gamma-Si3N4 (Fd-3m, No. 227), P = 4 GPa by PET-MAD-S 1.6 (machine-learned potential) → ΔH relative to I-43d 35.31 meV/atom